Simulation summary

Crystal & Space group & Case & Method & Average nearest-neighbor distance ⟨d$_{NN}$⟩ [angstrom] & Film thickness (nucleus to nucleus) [angstrom] & Separation of the closest pair of atoms [angstrom] \\
\hline
InNaS$_{2}$ & R$\bar{3}$m, No. 166 & (11$\bar{2}$0) surface plane, 7.6 Å slab & PBEsol & 2.561 & 6.411 & 2.468 \\
TiMo & Cmmm & (010) surface, 9.3 Å film & r2SCAN & 2.667 & 6.971 & 2.665 \\
NiPdCo & P3m1, No. 156 & (11$\bar{2}$0) surface plane, 5.2 Å slab & PBEsol & 2.385 & 4.117 & 2.311 \\
rock-salt zirconium nitride & Fm$\bar{3}$m, No. 225 & (001) surface plane, 6.8 Å slab & r2SCAN & 2.228 & 4.726 & 2.156 \\
rutile hafnium oxide & - & (100) surface plane, 9.7 Å slab & PBE & 2.008 & 9.267 & 1.982 \\
PdRb$_{2}$Te$_{2}$ & Immm, No. 71 & (100) surface plane, 4.0 Å slab & LDA & 2.807 & 2.775 & 2.491 \\
ordered Sn$_{0.5}$Ge$_{0.5}$O$_{2}$ & I4$_{1}$md, No. 109 & (110) surface plane, 7.0 Å slab & PBE & 1.912 & 6.719 & 1.834 \\
NiPtRu$_{2}$ & Pmmm, No. 47 & (110) surface plane, 8.7 Å slab & r2SCAN & 2.512 & 6.583 & 2.406 \\